With PET-MAD-S 1.6 (machine-learned potential), we obtain for Ti2CSn (#194) (using the Hf2CSn cell parameters) (remark: without LO-TO splitting) a maximum zone-center phonon frequency (no LO-TO splitting) of 502 cm-1.
With PBE+D3(BJ), we obtain for BiSb3SeTe5 (#160) (uniaxial strain ε = +3% along [1-100]) an average lateral strain of -0.998 %.
With PBEsol, we obtain for a sheet of SnBiSbTe4 an IP of 4.96 eV.
Calculations on Zn2STe (#156) with PBEsol yield a V/N of 23.5 Å³ per atom.
With PBE, we obtain for TiNbAlC (#186) an a-axis lattice constant of 3.078 Å, a c lattice constant of 13.92 Å, a ρ of 5.227 g cm⁻³ and a nearest-neighbor distance averaged over all atoms of 2.322 Å.
Calculations on Al6P4SbAs (#6) with PBEsol yield a hole effective mass mh* harmonically averaged over directions of 0.308 m_e.
With LDA, we obtain for Cd3HgZn2S6 (P3m1) a hole effective mass mh* harmonically averaged over directions of 0.269 m_e.
Calculations on Si2SSe3 (#5) with WC (remark: doubtful: it includes the strain energy of another functional's geometry) yield an enthalpy of formation of -0.47 eV atom⁻¹.
With PBE, we obtain for titanium orthosilicate (TiSiO4) (#216) a relative permittivity εr (electronic contribution, averaged over directions) of 2.582.
With PET-OMat-S (machine-learned potential), we obtain for ScInN2 (#65) (remark: without LO-TO splitting) a maximum zone-center phonon frequency (no LO-TO splitting) of 557 cm-1.
With AM05, we obtain for TaPO (P21/c) a V/N of 13.9 Å³ per atom.
Calculations on HZO (HfZrO4) (#88) (biaxially strained by +3% in the (001) plane) with TPSS yield a calculated electronic band gap of 3.82 eV.
Calculations on MnNiF4 (#65) (biaxially strained by -2% in the (001) plane) with PET-OMat-S (machine-learned potential) yield a ΔE vs. the undeformed cell of 4.613 meV per atom and an average in-plane stress (tensile positive) of -2.968 GPa.
Calculations on anti-La2O3-type Mg3Sb2 (biaxially strained by -2.25% in the (0001) plane) with r2SCAN yield a lowest Γ-point phonon frequency excluding acoustic modes (imaginary reported as negative) of 81.84 cm-1.
Calculations on MgCd3Hg3Te7 (#160) (biaxially strained by -1% in the (0001) plane) with PBEsol yield an εzz (z normal to the (0001) plane) of 0.847 %.
With MS2, we obtain for LaY2N3 (#164) an electron band mass of 0.16 m_e.